Computed values

crystal  symmetry  system  method  remark  relaxation energy (charge 0, from the geometry of charge -1) [eV]  Huang Rhys factor (charge 0, from the geometry of charge -1)
monoclinic HfO2  P21/c  scandium replacing hafnium, net spin 1 μB at charge 0 and 0 μB at charge -1  DD-r2SCAN  the same atoms are lower as another defect; from an extrapolated curve; such values missed their lab check  1.11  32